Calculated properties

* WSSe, two-dimensional (2D) nanosheet: PET-OMat-S (machine-learned potential) (remark: doubtful: it includes the strain energy of another functional's geometry) formation energy per atom -0.68 eV atom⁻¹